Calculated properties

Formula, Space group, Case, Theory, Remark, ΔH_f [eV atom⁻¹]
Al2NP, P3m1, -, GGA-PBEsol, -, -0.69
IrRuSi₄, "P4/mmm, No. 123", -, PET-OMat-S (machine-learned potential), -, -0.40
Ru4GeSi3, Pm, -, RPBE, -, -0.41
MnIrKAs₂, "I4̄m2, No. 119", -, PET-OMat-S (machine-learned potential), -, -0.41
Al2PSb, R3m, -, LDA, -, -0.30
TaFeO₄, "P2/c, No. 13", -, r²SCAN, -, -2.52
Hf2SSeTe2, P3m1, P3m1 order with 10% unlike pairs, PBE+D3(BJ), -, -1.15
Ti₃CaBa₂O₉, "P4/mmm, No. 123", -, GGA-PBE, -, -3.09
Bi₂AuAgBa₂, "P6̄m2, No. 187", -, PET-OMat-S (machine-learned potential), -, -0.70
InBNP, "P6̄m2, No. 187", -, PET-OMAD-S+D3(BJ) (machine-learned potential), -, 0.38
AlPb2TaO6, Pmm2, -, GGA-PBE, doubtful: it includes the strain energy of another functional's geometry, -2.18
BiSnFeSr, "I4/mmm, No. 139", -, MACE-MPA-0 (machine-learned potential), -, -0.10